Relaxed structures from a DFT study of Al on Si's site next to interstitial Cr in Si (Fd-3m)

They can include metastable forms and reference structures, such as a clean host or a free molecule. Learned potentials proposed many of the starting structures, and made any amorphous part.

A periodic cell (AlCrSi255, net moment 5 μB), relaxed in DD-r2SCAN (8.5% exact exchange):
257
Lattice="-10.8755 10.8755 10.8755 10.8755 -10.8755 10.8755 10.8755 10.8755 -10.8755" pbc="T T T"
Si 10.871 10.871 -10.871
Si 10.874 8.156 -8.157
Si 8.161 10.886 -8.145
Si 9.509 6.8 -6.801
Si 6.821 9.548 -6.765
Si 5.426 5.432 -5.427
Si 10.871 5.442 -5.442
Si 8.161 8.168 -5.427
Si 5.502 10.954 -5.359
Si 9.513 4.081 -4.082
Si 14.954 4.083 -4.084
Si 6.798 6.796 -4.084
Si 12.234 6.799 -4.082
Si 4.075 9.519 -4.059
Si 9.53 9.512 -4.071
Si 4.08 14.958 -4.078
Si 6.842 12.294 -4.019
Si 2.723 5.419 -2.704
Si 8.155 5.439 -2.721
Si 13.595 5.443 -2.725
Si 5.443 8.151 -2.719
Si 10.884 8.157 -2.712
Si 2.712 10.881 -2.714
Si 8.175 10.87 -2.704
Si 5.434 13.619 -2.694
Si 2.721 16.315 -2.72
Si 4.078 1.353 -1.354
Si 20.389 1.355 -1.357
Si 6.795 4.079 -1.362
Si 12.23 4.088 -1.369
Si 17.67 4.076 -1.359
Si 4.077 6.797 -1.358
Si 9.515 6.799 -1.362
Si 1.358 9.513 -1.354
Si 6.797 9.517 -1.358
Si 4.08 12.235 -1.355
Si 1.364 14.952 -1.361
Si 1.355 4.068 -1.35
Si 5.437 -0.004 0.003
Si 16.301 0.011 -0.005
Si 2.719 2.712 0.005
Si 8.152 2.721 -0.002
Si 13.599 2.734 -0.019
Si 19.03 2.717 0.002
Si -0.002 5.436 0.004
Si 5.437 5.437 0
Si 10.873 5.442 -0.002
Si 2.719 8.155 0.002
Si 8.157 8.157 0
Si 0 10.873 0.002
Si 5.439 10.875 0.002
Si 2.721 13.593 0.002
Si 0.005 16.309 -0.004
Si 14.921 -1.327 1.335
Si 12.175 1.419 1.314
Si 4.077 -1.361 1.361
Si 9.514 -1.358 1.359
Si 20.385 -1.364 1.362
Si 1.358 1.356 1.361
Si 6.795 1.36 1.359
Si 17.673 1.354 1.359
Si -1.36 4.076 1.362
Si 4.078 4.078 1.36
Si 9.5 4.093 1.355
Si 14.952 4.08 1.359
Si 1.359 6.796 1.361
Si 6.793 6.801 1.358
Si 12.234 6.799 1.359
Si -1.361 9.515 1.362
Si 4.082 9.512 1.36
Si 9.516 9.516 1.359
Si 1.372 12.221 1.36
Si 6.797 12.235 1.361
Si -1.329 14.922 1.357
Si 4.078 14.955 1.362
Si 1.359 17.672 1.359
Si 5.436 -2.72 2.718
Si 2.718 -0.001 2.72
Si 8.154 -0.001 2.717
Si 13.515 0.079 2.654
Si 0.009 2.726 2.72
Si 5.437 2.719 2.719
Si 10.85 2.744 2.722
Si 16.318 2.719 2.713
Si -2.719 5.437 2.719
Si 2.722 5.44 2.719
Si 8.148 5.446 2.72
Si 13.594 5.44 2.717
Si 0 8.156 2.72
Si 5.438 8.156 2.72
Si 10.875 8.157 2.719
Si -2.72 10.876 2.719
Si 2.726 10.868 2.72
Si 8.153 10.871 2.719
Si 0.02 13.574 2.719
Si 5.437 13.594 2.72
Si -2.679 16.273 2.709
Si 2.717 16.313 2.719
Si 4.077 -4.077 4.077
Si 9.514 -4.079 4.08
Si 14.921 -4.103 4.111
Si 1.358 -1.36 4.078
Si 6.796 -1.363 4.075
Si 12.215 -1.357 4.081
Cr 14.979 -1.385 4.053
Si -1.346 1.367 4.074
Si 4.077 1.359 4.078
Si 9.511 1.36 4.076
Si 14.951 1.379 4.081
Si -4.078 4.08 4.08
Si 1.365 4.083 4.078
Si 6.794 4.079 4.078
Si 12.234 4.083 4.076
Si -1.36 6.797 4.079
Si 4.079 6.798 4.079
Si 9.515 6.799 4.078
Si 1.359 9.515 4.079
Si 6.795 9.515 4.079
Si -1.36 12.235 4.078
Si 4.079 12.234 4.079
Si 9.511 12.229 4.078
Si 1.359 14.954 4.078
Si 5.437 -5.435 5.434
Si 2.718 -2.718 5.437
Si 8.154 -2.721 5.437
Si 0.003 0.001 5.439
Si 5.436 -0.008 5.43
Si 10.87 0.006 5.444
Si -2.701 2.734 5.433
Si 2.72 2.72 5.438
Si 8.154 2.718 5.435
Si 13.588 2.724 5.444
Si -5.436 5.44 5.437
Si 0.006 5.443 5.437
Si 5.437 5.438 5.439
Si 10.876 5.44 5.435
Si -2.722 8.157 5.434
Si 2.72 8.158 5.439
Si 8.156 8.157 5.439
Si -0.002 10.876 5.437
Si 5.436 10.874 5.438
Si 10.873 10.874 5.438
Si -2.723 13.598 5.434
Si 2.718 13.596 5.436
Si 8.151 13.588 5.437
Si 13.515 -2.784 5.517
Si 6.795 -4.079 6.798
Si 4.077 -1.36 6.797
Si 9.511 -1.362 6.798
Si 6.797 1.346 6.784
Si 1.362 1.36 6.798
Si 12.231 1.362 6.8
Si -1.35 4.088 6.801
Si 4.078 4.078 6.798
Si 9.517 4.077 6.792
Si -4.078 6.799 6.798
Si 1.362 6.799 6.798
Si 6.797 6.796 6.798
Si 12.248 6.797 6.784
Si -6.797 9.517 6.797
Si -1.365 9.516 6.791
Si 4.078 9.515 6.798
Si 9.516 9.515 6.798
Si -4.08 12.236 6.794
Si 1.358 12.236 6.794
Si 6.795 12.231 6.798
Si -6.794 14.94 6.805
Si 12.175 -4.124 6.857
Si 5.438 2.698 8.136
Si -0.008 8.157 8.147
Si 10.895 8.156 8.136
Si 5.436 13.601 8.147
Si 8.152 -5.44 8.159
Si 5.437 -2.719 8.157
Si 10.85 -2.716 8.182
Si 2.72 0 8.158
Si 8.154 -0.003 8.156
Si 0.005 2.721 8.159
Si 10.873 2.721 8.159
Si -2.718 5.442 8.159
Si 2.722 5.442 8.161
Si 8.16 5.434 8.151
Si -5.438 8.157 8.157
Si 5.438 8.156 8.158
Si -8.157 10.874 8.158
Si -2.724 10.875 8.15
Si 2.717 10.877 8.153
Si 8.152 10.871 8.16
Si -5.439 13.585 8.164
Si -0.003 13.596 8.151
Si 4.078 -4.078 9.516
Si 9.5 -4.083 9.531
Si 1.365 -1.36 9.521
Si 6.794 -1.36 9.517
Si -1.35 1.363 9.526
Si 4.078 1.36 9.516
Si 9.517 1.354 9.515
Si 6.799 4.047 9.485
Si -4.074 4.093 9.531
Si 1.363 4.081 9.519
Si -6.797 6.799 9.517
Si -1.357 6.799 9.517
Si 4.082 6.8 9.522
Si 9.547 6.795 9.485
Si -9.517 9.515 9.516
Si -4.079 9.516 9.516
Si 1.351 9.512 9.502
Si 6.794 9.512 9.522
Si -1.369 12.239 9.506
Si 4.082 12.242 9.502
Si 5.448 5.398 10.836
Si 8.196 8.146 10.835
Si 5.437 -5.438 10.875
Si 2.722 -2.719 10.878
Si 8.148 -2.718 10.884
Si 0.006 -0.001 10.881
Si 5.437 0.001 10.876
Si -2.718 2.721 10.88
Si 2.722 2.723 10.88
Si 8.16 2.713 10.872
Si -5.439 5.446 10.884
Si 0.001 5.439 10.877
Si -8.158 8.157 10.876
Si -2.719 8.157 10.875
Si 2.708 8.168 10.871
Si -0.015 10.87 10.857
Si 6.914 6.68 12.118
Si 6.793 -4.08 12.239
Si 4.079 -1.359 12.236
Si 1.362 1.36 12.237
Si 6.797 1.36 12.234
Si -1.357 4.079 12.237
Si 4.082 4.084 12.238
Si -4.077 6.8 12.238
Si 1.365 6.796 12.234
Al 5.552 8.041 13.48
Si 5.438 -2.718 13.594
Si 2.72 0.001 13.595
Si -0.008 2.709 13.595
Si 5.438 2.72 13.594
Si -2.719 5.437 13.595
Si 2.707 5.432 13.606
Si -0.001 8.151 13.589
Si 6.794 4.084 14.95
Si 4.082 -4.078 14.95
Si 1.359 -1.359 14.953
Si 6.795 -1.359 14.953
Si 4.078 1.36 14.953
Si -4.079 4.078 14.954
Si 1.351 4.064 14.95
Si 2.726 -2.717 16.306
Si 5.436 0.001 16.312
Si 2.717 2.715 16.315
Si -0.015 5.419 16.308
Si 1.358 1.356 17.674
Si -1.369 4.068 17.677
Si -0.003 2.713 19.034

A periodic cell (AlCrSi255, charge +1, net moment 4 μB), relaxed in r2SCAN:
257
Lattice="-10.8885 10.8885 10.8885 10.8885 -10.8885 10.8885 10.8885 10.8885 -10.8885" pbc="T T T"
Si 9.523 9.528 -9.521
Si 10.888 8.168 -8.166
Si 8.214 10.937 -8.157
Si 9.52 6.817 -6.806
Si 6.934 9.656 -6.684
Si 5.435 5.43 -5.42
Si 10.882 5.448 -5.447
Si 8.207 8.175 -5.396
Si 13.609 8.165 -5.442
Si 5.452 10.929 -5.396
Si 5.443 16.331 -5.442
Si 4.084 4.073 -4.058
Si 9.525 4.088 -4.082
Si 14.971 4.085 -4.084
Si 6.803 6.811 -4.078
Si 12.247 6.805 -4.082
Si 4.089 9.526 -4.078
Si 4.083 14.97 -4.082
Si 9.559 9.534 -4.048
Si 6.811 12.282 -4.048
Si 5.444 2.713 -2.707
Si 10.888 2.726 -2.721
Si 16.333 2.725 -2.725
Si 2.72 5.443 -2.709
Si 8.165 5.447 -2.719
Si 13.61 5.443 -2.723
Si 5.445 8.168 -2.713
Si 10.908 8.165 -2.7
Si 2.724 10.887 -2.719
Si 8.171 10.893 -2.712
Si 5.442 13.63 -2.7
Si 2.721 16.332 -2.723
Si 4.082 1.354 -1.351
Si 9.519 1.37 -1.365
Si 14.973 1.366 -1.362
Si 1.359 4.082 -1.353
Si 6.805 4.085 -1.358
Si 12.25 4.083 -1.359
Si 17.691 4.082 -1.358
Si 4.084 6.806 -1.355
Si 9.53 6.805 -1.357
Si 1.363 9.527 -1.358
Si 6.808 9.53 -1.355
Si 4.082 12.252 -1.357
Si 1.361 14.973 -1.359
Si 1.359 20.413 -1.358
Si 5.444 -0.005 0.006
Si 10.874 0.015 0.008
Si 21.773 -0.003 0.001
Si 2.721 2.719 0.004
Si 8.164 2.725 0.003
Si 13.613 2.722 0.003
Si 19.051 2.719 0.001
Si -0.004 5.444 0.004
Si 5.445 5.445 0.003
Si 10.89 5.443 0.003
Si 16.33 5.444 0.001
Si 2.722 8.167 0.003
Si 8.169 8.168 0.002
Si 0.003 10.886 0.003
Si 5.445 10.892 0.002
Si 2.721 13.613 0.003
Si -0.001 16.335 0.003
Si 2.721 19.053 0.001
Si 4.082 -1.365 1.364
Si 9.525 -1.363 1.362
Si 1.36 1.359 1.363
Si 6.806 1.358 1.361
Si 12.256 1.358 1.364
Si 17.694 1.357 1.368
Si -1.364 4.082 1.363
Si 4.084 4.082 1.361
Si 9.531 4.081 1.362
Si 14.972 4.083 1.364
Si 1.36 6.807 1.361
Si 6.808 6.806 1.361
Si 12.252 6.804 1.363
Si 4.083 9.531 1.361
Si 9.53 9.529 1.363
Si 1.358 12.254 1.361
Si 6.806 12.253 1.363
Si -1.364 14.979 1.364
Si 4.081 14.975 1.363
Si 1.361 17.695 1.364
Si 5.442 -2.724 2.725
Si 10.894 -2.712 2.732
Si 2.72 -0.002 2.722
Si 8.167 -0.001 2.726
Si 13.614 -0.019 2.726
Si 0.02 2.742 2.721
Si 5.445 2.72 2.721
Si 10.891 2.719 2.725
Si 16.334 2.722 2.723
Si 8.17 5.443 2.721
Si 13.611 5.443 2.724
Si 2.729 5.452 2.719
Si -0.003 8.168 2.721
Si 5.446 8.169 2.72
Si 10.892 8.167 2.721
Si -2.724 10.89 2.726
Si 2.721 10.892 2.721
Si 8.161 10.884 2.72
Si -0.003 13.614 2.725
Si 5.444 13.614 2.721
Si 2.721 16.334 2.724
Al 16.44 -2.617 2.885
Si 4.082 -4.084 4.086
Si 14.933 -4.12 4.132
Si 1.361 -1.361 4.086
Si 6.806 -1.367 4.08
Si 12.254 -1.364 4.099
Si -1.326 1.397 4.091
Si 4.084 1.358 4.079
Si 9.53 1.359 4.084
Si 14.983 1.353 4.082
Si -4.083 4.084 4.086
Si 1.374 4.097 4.08
Si 6.808 4.081 4.078
Si 12.253 4.08 4.084
Si -1.365 6.807 4.079
Si 4.087 6.81 4.078
Si 9.531 6.804 4.08
Si 1.358 9.531 4.078
Si 6.803 9.526 4.082
Si 9.514 12.237 4.088
Si -1.364 12.253 4.084
Si 4.081 12.254 4.08
Si -4.086 14.977 4.098
Si 1.357 14.976 4.084
Si 5.444 -5.443 5.445
Si 8.168 -2.721 5.445
Si 0.007 0.003 5.449
Si 5.441 -0.01 5.435
Si -2.72 2.729 5.449
Si 2.722 2.72 5.437
Si 8.167 2.721 5.441
Si 13.614 2.716 5.442
Si -0.002 5.445 5.437
Si 5.447 5.444 5.435
Si 10.892 5.444 5.441
Si -2.733 8.164 5.435
Si 2.721 8.17 5.434
Si 8.17 8.168 5.439
Si -5.444 10.891 5.445
Si -0.002 10.89 5.441
Si 5.445 10.893 5.438
Si 2.722 13.615 5.441
Si 10.875 -5.435 5.465
Si 13.595 -2.731 5.469
Si 10.888 0.001 5.45
Si -2.721 13.611 5.45
Si 9.519 -6.809 6.815
Si 6.806 -4.084 6.806
Si 12.239 -4.082 6.831
Si 4.083 -1.363 6.806
Si 9.529 -1.364 6.809
Si 6.811 1.342 6.787
Si 1.368 1.362 6.806
Si 12.254 1.36 6.807
Si -1.36 4.091 6.806
Si 4.087 4.08 6.79
Si 9.535 4.078 6.799
Si -4.086 6.806 6.806
Si 1.357 6.81 6.789
Si 6.808 6.803 6.793
Si 12.251 6.805 6.804
Si -6.807 9.529 6.805
Si -1.381 9.533 6.786
Si 4.08 9.531 6.793
Si 9.529 9.526 6.803
Si -4.087 12.252 6.808
Si 1.356 12.257 6.799
Si 6.803 12.252 6.803
Si 5.434 2.691 8.132
Si 2.713 5.436 8.144
Si -0.033 8.156 8.132
Si 5.456 8.179 8.146
Si 10.889 -8.165 8.171
Si 8.161 -5.443 8.173
Si 5.444 -2.723 8.166
Si 10.878 -2.722 8.182
Si 2.723 -0.002 8.169
Si 8.166 -0.004 8.166
Si -0.004 2.719 8.16
Si 10.892 2.722 8.167
Si -2.725 5.445 8.168
Si 8.177 5.452 8.154
Si -5.445 8.167 8.166
Si 10.891 8.167 8.163
Si -8.166 10.884 8.173
Si -2.726 10.889 8.166
Si 2.729 10.9 8.154
Si 8.173 10.896 8.157
Si 9.527 -9.527 9.53
Si 4.084 -4.084 9.527
Si 9.52 -4.084 9.537
Si 1.374 -1.361 9.541
Si 6.805 -1.363 9.528
Si -1.358 1.365 9.534
Si 4.086 1.356 9.528
Si 9.536 1.353 9.523
Si 6.846 4.009 9.46
Si -4.084 4.096 9.541
Si 1.359 4.082 9.513
Si -6.807 6.806 9.527
Si -1.368 6.809 9.528
Si 4.085 6.807 9.477
Si 9.533 6.807 9.526
Si -4.086 9.528 9.528
Si 6.812 9.534 9.511
Si 1.286 9.568 9.459
Si 5.491 5.371 10.784
Si 2.647 8.213 10.784
Si 2.73 -2.724 10.895
Si 8.16 -2.722 10.895
Si 0.004 0.002 10.89
Si 5.445 -0.003 10.891
Si -2.721 2.727 10.89
Si 2.715 2.726 10.875
Si 8.181 2.708 10.896
Si 0.002 5.438 10.875
Si -5.447 5.452 10.895
Si -2.726 8.168 10.891
Si 8.162 8.173 10.875
Si 5.451 10.883 10.876
Si 9.524 -1.359 12.25
Si 6.804 6.764 12.179
Si 4.04 9.525 12.179
Si 6.801 -4.084 12.252
Si 4.086 -1.362 12.253
Si 1.365 1.361 12.253
Si 6.803 1.36 12.25
Si -1.362 4.087 12.253
Si 4.078 4.074 12.251
Si -4.085 6.809 12.253
Si 1.35 6.801 12.251
Cr 4.145 6.868 12.289
Si 8.163 -5.445 13.61
Si 5.441 -2.724 13.613
Si 2.725 -0.001 13.611
Si -0.022 2.701 13.606
Si 5.454 2.729 13.621
Si -2.724 5.447 13.611
Si 8.148 5.448 13.614
Si 2.653 5.377 13.676
Si 4.082 -4.084 14.974
Si 1.362 -1.361 14.972
Si 6.799 -1.36 14.968
Si 4.081 1.362 14.971
Si 1.303 4.026 15.02
Si -4.084 4.085 14.972
Si -1.361 6.803 14.971
Si 2.723 -2.721 16.333
Si 0.001 -0.002 16.332
Si -2.725 2.724 16.332
Si 2.731 2.709 16.353
Si 1.357 1.353 17.704

A periodic cell (AlCrSi255, net moment 5 μB), relaxed in r2SCAN:
257
Lattice="-10.8885 10.8885 10.8885 10.8885 -10.8885 10.8885 10.8885 10.8885 -10.8885" pbc="T T T"
Si 10.884 10.884 -10.884
Si 10.887 8.166 -8.167
Si 8.169 10.898 -8.154
Si 9.52 6.809 -6.809
Si 6.824 9.56 -6.773
Si 10.884 5.448 -5.448
Si 8.169 8.178 -5.434
Si 5.506 10.966 -5.366
Si 9.524 4.086 -4.087
Si 14.972 4.087 -4.089
Si 6.806 6.804 -4.088
Si 12.248 6.807 -4.087
Si 4.08 9.53 -4.067
Si 9.54 9.523 -4.076
Si 4.085 14.976 -4.083
Si 6.85 12.308 -4.025
Si 2.727 5.426 -2.708
Si 8.164 5.445 -2.724
Si 13.611 5.449 -2.728
Si 5.449 8.161 -2.723
Si 10.897 8.167 -2.716
Si 8.184 10.883 -2.708
Si 5.44 13.635 -2.698
Si 2.724 16.334 -2.723
Si 4.083 1.355 -1.356
Si 20.413 1.357 -1.358
Si 1.356 4.073 -1.352
Si 6.803 4.083 -1.363
Si 12.245 4.092 -1.371
Si 17.691 4.08 -1.36
Si 4.081 6.805 -1.36
Si 9.526 6.807 -1.364
Si 1.36 9.525 -1.357
Si 6.805 9.528 -1.36
Si 4.085 12.25 -1.357
Si 1.366 14.97 -1.362
Si 5.444 -0.004 0.003
Si 16.32 0.01 -0.003
Si 2.722 2.716 0.005
Si 8.162 2.724 -0.002
Si 13.615 2.736 -0.018
Si 19.053 2.72 0.001
Si -0.002 5.442 0.004
Si 5.444 5.444 -0.001
Si 10.886 5.448 -0.002
Si 2.722 8.164 0.002
Si 8.166 8.166 -0.001
Si 0.001 10.886 0.002
Si 5.445 10.888 0.002
Si 2.724 13.609 0.002
Si 0.005 16.329 -0.004
Si 14.939 -1.329 1.342
Si 12.191 1.419 1.316
Si 4.082 -1.363 1.362
Si 9.526 -1.36 1.361
Si 20.409 -1.365 1.364
Si 1.36 1.357 1.363
Si 6.803 1.361 1.36
Si 17.694 1.356 1.36
Si -1.362 4.08 1.363
Si 4.082 4.083 1.361
Si 9.512 4.098 1.357
Si 14.97 4.084 1.361
Si 1.36 6.804 1.363
Si 6.801 6.808 1.36
Si 12.249 6.807 1.36
Si -1.362 9.527 1.363
Si 4.087 9.523 1.362
Si 9.527 9.528 1.361
Si 1.374 12.236 1.361
Si 6.806 12.25 1.363
Si -1.33 14.94 1.359
Si 4.083 14.972 1.363
Si 1.36 17.693 1.36
Si 5.443 -2.723 2.721
Si 2.721 -0.001 2.723
Si 8.164 -0.001 2.72
Si 13.532 0.078 2.66
Si 0.008 2.729 2.723
Si 5.443 2.722 2.722
Si 10.864 2.746 2.725
Si 16.337 2.721 2.717
Si -2.722 5.443 2.722
Si 2.725 5.447 2.722
Si 13.611 5.446 2.72
Si 8.158 5.452 2.723
Si -0.001 8.166 2.723
Si 5.445 8.165 2.723
Si 10.888 8.167 2.722
Si -2.723 10.889 2.722
Si 2.729 10.881 2.724
Si 8.163 10.885 2.722
Si 0.02 13.59 2.722
Si 5.444 13.61 2.723
Si -2.683 16.293 2.712
Si 2.721 16.333 2.722
Si 4.082 -4.082 4.082
Si 9.526 -4.083 4.084
Si 14.939 -4.102 4.116
Si 1.36 -1.362 4.083
Si 6.804 -1.365 4.079
Si 12.233 -1.358 4.086
Cr 14.995 -1.386 4.059
Si -1.348 1.368 4.079
Si 4.082 1.361 4.083
Si 9.523 1.361 4.081
Si 14.968 1.377 4.086
Si -4.084 4.084 4.084
Si 1.366 4.087 4.083
Si 6.803 4.084 4.083
Si 12.249 4.087 4.081
Si -1.361 6.805 4.084
Si 4.084 6.806 4.084
Si 9.526 6.807 4.083
Si 1.361 9.527 4.084
Si 6.804 9.526 4.084
Si 4.083 12.249 4.084
Si 9.522 12.244 4.083
Si -1.362 12.25 4.083
Si 1.36 14.972 4.083
Si 5.444 -5.442 5.441
Si 2.721 -2.721 5.443
Si 8.164 -2.724 5.444
Si 0.003 0.001 5.446
Si 5.442 -0.008 5.437
Si 10.884 0.005 5.45
Si -2.704 2.736 5.439
Si 2.723 2.724 5.445
Si 8.164 2.721 5.442
Si 13.605 2.726 5.45
Si -5.443 5.446 5.444
Si 0.006 5.449 5.444
Si 5.444 5.444 5.445
Si 10.889 5.446 5.442
Si -2.725 8.166 5.441
Si 2.723 8.167 5.445
Si 8.166 8.166 5.445
Si -0.002 10.889 5.443
Si 5.443 10.887 5.445
Si 10.886 10.887 5.445
Si -2.727 13.615 5.44
Si 2.721 13.612 5.443
Si 8.161 13.604 5.444
Si 16.32 -5.447 5.454
Si 13.532 -2.784 5.522
Si 6.803 -4.084 6.806
Si 4.082 -1.362 6.805
Si 9.523 -1.364 6.806
Si 6.805 1.348 6.792
Si 1.363 1.362 6.806
Si 12.246 1.364 6.808
Si -1.352 4.092 6.81
Si 4.083 4.083 6.806
Si 9.528 4.082 6.8
Si -4.083 6.807 6.806
Si 1.364 6.807 6.806
Si 6.805 6.805 6.806
Si 12.262 6.805 6.792
Si -6.805 9.528 6.805
Si -1.366 9.527 6.8
Si 4.083 9.527 6.806
Si 9.527 9.527 6.806
Si 6.803 12.246 6.806
Si -4.085 12.25 6.802
Si 1.36 12.25 6.803
Si -6.802 14.958 6.812
Si 12.191 -4.129 6.864
Si 5.444 2.702 8.146
Si 10.908 8.166 8.146
Si 8.162 -5.446 8.168
Si 5.443 -2.722 8.166
Si 10.864 -2.719 8.191
Si 2.723 0 8.168
Si 8.164 -0.003 8.165
Si 13.605 0.005 8.17
Si 0.005 2.724 8.169
Si 10.886 2.724 8.168
Si -2.721 5.448 8.168
Si 2.726 5.448 8.171
Si 8.17 5.44 8.161
Si -5.445 8.167 8.166
Si -0.007 8.167 8.158
Si 5.444 8.166 8.168
Si -8.167 10.887 8.168
Si -2.727 10.888 8.16
Si 2.72 10.89 8.163
Si 8.162 10.884 8.171
Si -5.446 13.602 8.173
Si -0.003 13.613 8.161
Si 5.443 13.617 8.158
Si 4.082 -4.084 9.527
Si 9.512 -4.088 9.542
Si 1.366 -1.362 9.532
Si 6.803 -1.362 9.528
Si -1.352 1.365 9.537
Si 4.083 1.362 9.528
Si 9.528 1.356 9.526
Si -4.079 4.098 9.542
Si 1.365 4.086 9.53
Si 6.807 4.052 9.496
Si -6.805 6.807 9.528
Si -1.359 6.807 9.528
Si 4.087 6.809 9.534
Si 9.558 6.803 9.496
Si -9.529 9.527 9.528
Si -4.083 9.528 9.527
Si 1.354 9.523 9.514
Si 6.801 9.523 9.534
Si -1.371 12.254 9.518
Si 4.087 12.256 9.514
Si 5.454 5.404 10.849
Si 8.206 8.156 10.849
Si 5.444 -5.445 10.888
Si 2.725 -2.722 10.891
Si 8.158 -2.721 10.896
Si 0.006 -0.001 10.893
Si 5.444 0.001 10.889
Si -2.721 2.724 10.893
Si 2.726 2.726 10.893
Si 8.17 2.716 10.885
Si 0.001 5.445 10.89
Si -5.446 5.452 10.896
Si -8.168 8.166 10.889
Si -2.722 8.166 10.888
Si 2.712 8.178 10.886
Si -0.015 10.883 10.87
Si 6.921 6.689 12.133
Si 6.805 1.361 12.249
Si 1.366 6.804 12.249
Si 6.801 -4.085 12.253
Si 4.084 -1.36 12.251
Si 1.364 1.362 12.251
Si -1.359 4.083 12.252
Si 4.087 4.09 12.253
Si -4.082 6.808 12.253
Al 5.558 8.052 13.497
Si 5.445 -2.721 13.61
Si 2.723 0 13.612
Si -0.007 2.713 13.612
Si 5.444 2.723 13.61
Si -2.722 5.444 13.611
Si 2.712 5.441 13.623
Si 0.001 8.161 13.606
Si 4.087 -4.083 14.968
Si 1.361 -1.361 14.971
Si 6.804 -1.36 14.97
Si 4.083 1.362 14.971
Si -4.083 4.083 14.972
Si 1.354 4.07 14.968
Si 6.801 4.09 14.968
Si 2.729 -2.721 16.325
Si 5.443 0 16.332
Si 2.72 2.719 16.334
Si -0.015 5.426 16.328
Si 1.36 1.358 17.695
Si -1.371 4.073 17.698
Si -0.003 2.716 19.057
